DFT results

AgSc on amorphous SiO2 / r2SCAN (remark: a learned potential made the glass) / unrelaxed W_sep 2.078 J m-2
Ti/a-SiO2 interface / r2SCAN (remark: a learned potential made the glass; the effective work function missed its lab check) / unrelaxed W_sep 2.908 J m-2
Ti3Co/a-SiO2 interface / r2SCAN (remark: a learned potential made the glass; the effective work function missed its lab check) / unrelaxed W_sep 2.587 J m-2
RuZr on amorphous SiO2 / r2SCAN (remark: a learned potential made the glass; the effective work function missed its lab check) / unrelaxed W_sep 2.064 J m-2
Ta3Zr/a-SiO2 interface / r2SCAN (remark: a learned potential made the glass; the effective work function missed its lab check) / unrelaxed W_sep 2.345 J m-2
Re3Fe on amorphous SiO2 / r2SCAN (remark: a learned potential made the glass) / unrelaxed W_sep 1.384 J m-2
Sc3Pt/a-SiO2 interface / r2SCAN (remark: a learned potential made the glass; the effective work function missed its lab check) / unrelaxed W_sep 2.692 J m-2
Ti3Ta on amorphous SiO2 / r2SCAN (remark: a learned potential made the glass; the effective work function missed its lab check) / unrelaxed W_sep 2.742 J m-2
Ga3Ba on amorphous SiO2 / r2SCAN (remark: a learned potential made the glass; the effective work function missed its lab check) / unrelaxed W_sep 1.127 J m-2
NbZr on amorphous SiO2 / r2SCAN (remark: a learned potential made the glass; the effective work function missed its lab check) / unrelaxed W_sep 2.573 J m-2
Ru3Be on amorphous SiO2 / r2SCAN (remark: a learned potential made the glass) / unrelaxed W_sep 1.282 J m-2
Sc3Hf on amorphous SiO2 / r2SCAN (remark: a learned potential made the glass; the effective work function missed its lab check) / unrelaxed W_sep 3.469 J m-2